Simulation summary

Calculations on the (110) surface of Al in Fm-3m (5.7 Å film) with WC yield a surface energy σ of 1.01 J/m2. Measurements on Al (Fm-3m) find a mean surface energy of 1.14 J/m² (at 23-32% of melting temperature, possibly oxidized surface, void annealing).
With PBE+D3(BJ), we obtain for MoSSe in P6_3mc, hexagonal an a of 3.210 Å, a c of 12.36 Å, a density ρ of 6.233 g/cm^3, a mean nearest-neighbour (NN) spacing of 2.443 Å and an average interlayer spacing of 6.178 Å.